## stepped Si(001)-(2×1) with rebonded SB steps, H-terminated except at the reaction site, reaction NH3(g) → NH2* + H* (dissociative adsorption) at the two atoms of the upper terrace's last dimer (bare Si and bare Si), 4.73 nm² supercell
HSE06-D3(BJ)//r2SCAN+rVV10 results
remark: not checked against measurements
ΔE_ads before reaction (negative if bound): -1.25 eV
overall reaction energy, from the separated reactants to the product: -2.25 eV

## Si(110) surface with its remaining dangling bonds terminated by H, reaction Ge2H6(g) → GeH3* + GeH3* (dissociative adsorption; GeH3 goes to the Si atom and GeH3 to the Ge atom) at two bonded surface atoms (bare Si and bare Ge), 1.25 nm² supercell
r2SCAN+rVV10 results
remark: not checked against measurements
ΔE_ads before reaction (negative if bound): -0.53 eV
E(product, best site found) − E(separated reactants): -2.27 eV

## amorphous SiO2 with 4.1 OH/nm², reaction O-Si(SiCl3)Cl2* + H2O → O-Si(SiCl3)Cl(OH)* + HCl (co-reactant's ligand exchange; following O-H* + Si2Cl6 → O-Si(SiCl3)Cl2* + HCl; the grafted Si is bonded to one O of the surface; SiCl3 = trichlorosilyl), 1.45 nm² supercell
ωB97M-V//r2SCAN+rVV10 results
remark: not checked against measurements; one patch of a glass that a learned potential made
ΔE_ads before reaction (negative if bound): -0.49 eV
E_rxn (separated products vs. separated reactants): -0.25 eV
reaction energy from separated reactants to adsorbed products, before desorption: -0.46 eV
desorption energy of the volatile product: 0.21 eV

## H-covered Ge(001)-2×1, reaction Si2H6(g) + H* → SiH3* + SiH4(g) (exchange with a surface group; the two bonds swap partners) at a surface Ge atom, 2.56 nm² cell
HSE06-D3(BJ)//r2SCAN+rVV10 results
remark: not checked against measurements
ΔE_ads before reaction (negative if bound): -0.56 eV
E_rxn (separated products vs. separated reactants): -0.51 eV
reaction energy from separated reactants to adsorbed products, before desorption: -0.79 eV
desorption energy of the volatile product: 0.29 eV

## (110) face of rutile TiO2 without adsorbates, etch step SOCl2(g) → Cl (on 1 Ti) + SOCl (on 1 O and 1 Ti) (SOCl2 breaking its S-Cl bond), 1.15 nm² supercell
r2SCAN+rVV10 results
remark: not checked against measurements; sensitive to the slab's thickness
adsorption energy of the reactant in the initial state, negative when bound: -1.04 eV
reaction energy ΔE_r from the isolated reactants to the product: -2.12 eV

## bare (010) surface of β-Ga2O3, reaction SiMe3(NMe2) → SiMe3* + NMe2* (dissociative adsorption), 1.37 nm² supercell
HSE06-D3(BJ)//r2SCAN+rVV10 results
remark: not checked against measurements
ΔE_ads before reaction (negative if bound): -2.04 eV
overall reaction energy, from the separated reactants to the product: -3.53 eV

## (110) face of rutile SnO2 without adsorbates, ligand transfer O* + SO2Cl2 → O-SO2Cl* + Cl*, which hands Cl to a top Sn atom (originally bonded to 5 O), 1.29 nm² supercell
rev-vdW-DF2//r2SCAN+rVV10 results
remark: not checked against measurements; sensitive to the slab's thickness
adsorption energy of the reactant in the initial state, negative when bound: -0.89 eV
reaction energy ΔE_r from the isolated reactants to the product: -1.99 eV
best-site reaction energy, ΔE_r, with the separated reactants as the zero of energy: -2.42 eV

## β-Si3N4(0001) with mixed NH2 (6.0 per nm²) and NH (6.0 per nm²) termination, reaction N-H* + AlMe3 → N-AlMe2* + CH4 (first ligand exchange), 1.50 nm² supercell
rev-vdW-DF2//r2SCAN+rVV10 results
remark: not checked against measurements
ΔE_ads before reaction (negative if bound): -1.30 eV
E_rxn (separated products vs. separated reactants): -1.29 eV
reaction energy for the lowest-energy site found, between separated reactants and separated products: -1.57 eV
reaction energy from separated reactants to adsorbed products, before desorption: -1.40 eV
desorption energy of the volatile product: 0.11 eV

## H-covered Si(001)-(2×1) whose reaction site has one P atom directly underneath, reaction GeH4(g) + H* → GeH3* + H2(g) (exchange with a surface group; the molecule's Ge atom gives one of its own H atoms to the leaving group, and takes the surface's) at a surface Si atom, 2.36 nm² supercell
rev-vdW-DF2//r2SCAN+rVV10 results
remark: not checked against measurements
ΔE_ads before reaction (negative if bound): -0.20 eV
reaction energy for the lowest-energy site found, between separated reactants and separated products: -0.33 eV

## diamond (111) (H-terminated apart from the reacting site), reaction H(g) + CH3* → CH2* + H2(g) (abstraction by a radical) at a surface C atom, neighbouring C capped by H, 0.88 nm² simulation cell
HSE06-D3(BJ)//r2SCAN+rVV10 with a CCSD(T) cluster correction results
remark: not checked against measurements
ΔE_ads before reaction (negative if bound): -0.02 eV
E_rxn (separated products vs. separated reactants): -0.18 eV
reaction energy from separated reactants to adsorbed products, before desorption: -0.24 eV
desorption energy of the volatile product: 0.05 eV

## clean m-ZrO2(-111), etch step *ZrF + HF(g) → *ZrF-F + H (on 1 O) (HF splitting its H-F bond; once the site has reacted with 1 HF), 1.33 nm² supercell
rev-vdW-DF2//r2SCAN+rVV10 results
remark: not checked against measurements
adsorption energy of the reactant in the initial state, negative when bound: -1.08 eV
reaction energy ΔE_r from the isolated reactants to the product: -1.28 eV

## hydroxylated monoclinic HfO2(-111) with 2.3×10¹⁴ cm⁻² terminal and 2.3×10¹⁴ cm⁻² bridging OH groups, reaction O-Hf(NEtMe)3* + H2O → O-Hf(NEtMe)2(OH)* + HNEtMe (co-reactant's ligand exchange; following O-H* + Hf(NEtMe)4 → O-Hf(NEtMe)3* + HNEtMe; the grafted Hf is bonded to two O of the surface), 1.31 nm² supercell
RPBE//r2SCAN+rVV10 results
remark: not checked against measurements
ΔE_ads before reaction (negative if bound): -0.51 eV
E_rxn (separated products vs. separated reactants): -1.07 eV
reaction energy for the lowest-energy site found, between separated reactants and separated products: -1.79 eV
reaction energy from separated reactants to adsorbed products, before desorption: -0.15 eV
desorption energy of the volatile product: -0.92 eV

## adsorbate-free InP(110), etch step *InF + F2(g) → *InF-F + F (on 1 P) (F2 splitting its F-F bond; once the site has reacted with 1 F2), 1.47 nm² supercell
RPBE//r2SCAN+rVV10 results
remark: not checked against measurements
adsorption energy of the reactant in the initial state, negative when bound: -0.02 eV
reaction energy ΔE_r from the isolated reactants to the product: -5.17 eV

## bare α-Al2O3(0001), ligand transfer O* + SO2Cl2 → O-SO2Cl* + Cl*, which hands Cl to a top Al atom (originally bonded to 3 O), 1.37 nm² cell
rev-vdW-DF2//r2SCAN+rVV10 results
remark: not checked against measurements
adsorption energy of the reactant in the initial state, negative when bound: -0.96 eV
reaction energy ΔE_r from the isolated reactants to the product: -2.44 eV

## clean (11-20) surface of GaN, reaction Al(CH3)3(g) → Al(CH3)2* + CH3* (dissociative adsorption; Al(CH3)2 goes to the N atom and CH3 to the Ga atom) at two bonded surface atoms (bare Ga and bare N), 1.14 nm² supercell
ωB97M-V//r2SCAN+rVV10 results
remark: not checked against measurements
ΔE_ads before reaction (negative if bound): -2.77 eV
E(product, best site found) − E(separated reactants): -2.57 eV

## otherwise H-covered 4H-SiC(000-1) with bilayer steps, reaction CH3Cl(g) → CH3* + Cl* (dissociative adsorption; CH3 goes to the C atom and Cl to the Si atom) at an atom of a step's edge and a top atom bonded to it (bare Si and bare C), 2.62 nm² cell
HSE06-D3(BJ)//r2SCAN+rVV10 results
remark: not checked against measurements
ΔE_ads before reaction (negative if bound): -0.66 eV
overall reaction energy, from the separated reactants to the product: -4.20 eV

## adsorbate-free CoO(100), ligand transfer O* + SF4 → O-SF3* + F*, which hands F to a top Co atom (originally bonded to 5 O), 1.42 nm² supercell
rev-vdW-DF2//r2SCAN+rVV10 results
remark: not checked against measurements; a surface atom is also pulled from its site
adsorption energy of the reactant in the initial state, negative when bound: -1.97 eV

## clean Si0.25Ge0.75(001)-2×1, strained to the lattice of Si (−3.0%), reaction SiH2Cl2(g) → SiHCl2* + H* (dissociative adsorption) at the two atoms of one dimer (bare Si and bare Si), 2.36 nm² cell
HSE06-D3(BJ)//r2SCAN+rVV10 results
remark: not checked against measurements; one random arrangement of the alloy
ΔE_ads before reaction (negative if bound): -0.53 eV
overall reaction energy, from the separated reactants to the product: -2.45 eV